Simulation summary

| Formula | Space group | System | Functional | Result |
|---|---|---|---|---|
| (110) Mn2PdNi surface | P4/mmm | 4.1 Å slab | DFT (PBEsol) | average DOS within approximately ±0.2 eV of the Fermi level 0.615 states/eV per atom; spin polarisation of the electronic states near the Fermi level -22.39 %; max. atomic spin moment m_s 3.672 μ_B |
| (110) TiWRh2 surface | P4/mmm | 9.8 Å slab | WC | average DOS within approximately ±0.2 eV of the Fermi level 1.065 states/eV per atom |
| LiZrTa | P63/mmc | (10-10) surface, 16.5 Å film | optB86b-vdW | average DOS within approximately ±0.2 eV of the Fermi level 0.960 states/eV per atom |
| D022 VPd3 | I4/mmm | (100) surface, 7.6 Å film | PBE+rVV10L | average DOS within approximately ±0.2 eV of the Fermi level 1.007 states/eV per atom; spin polarisation of the electronic states near the Fermi level 42.31 %; max. atomic spin moment m_s 1.305 μ_B |
| (001) AlW2 surface | Fmmm | 6.5 Å slab | DFT (PBEsol) | average DOS within approximately ±0.2 eV of the Fermi level 1.191 states/eV per atom |
| TaNiSi2 | Pmn21 | (100) surface, 4.1 Å film | r2SCAN meta-GGA | average DOS within approximately ±0.2 eV of the Fermi level 0.528 states/eV per atom |
| (100) LuNi2B2C surface | I4/mmm | 5.1 Å slab | AM05 | average DOS within approximately ±0.2 eV of the Fermi level 0.511 states/eV per atom |
| BaCu2PAs | I4mm | - | DFT (PBEsol) | average DOS within approximately ±0.2 eV of the Fermi level 0.469 states/eV per atom |
| fluorite-type CoSi2 | Fm-3m | (111) surface, 6.1 Å film | DFT (PBEsol) | average DOS within approximately ±0.2 eV of the Fermi level 0.557 states/eV per atom |
| CoCu | C2/m | - | AM05 | average DOS within approximately ±0.2 eV of the Fermi level 0.847 states/eV per atom; average band velocity magnitude at E_F 3.004 10⁵ m/s; spin polarisation of the electronic states near the Fermi level -60.08 %; max. atomic spin moment m_s 1.496 μ_B |
| (100) Pd2HgCoO4 surface | C2/m | 17.7 Å slab | DFT-LDA | average DOS within approximately ±0.2 eV of the Fermi level 0.648 states/eV per atom |
| La | - | (10-10)-oriented slab, thickness of about 10 Å, with substitution of the outermost La by Sc | r2SCAN+rVV10 | average DOS within approximately ±0.2 eV of the Fermi level 1.894 states/eV per atom |